the transition state for H penetration into the Ir(100) surface (1.7 H/nm², most stable subsurface site at depth ≤ 2.15 Å ↔ most stable site at depth 2.15–4.3 Å) was studied in rev-vdW-DF2 (remark: the real surface reconstructs, unlike this one), where its largest displacement of a host atom equals 0.15 Å and its strain energy of the host lattice equals 0.40 eV.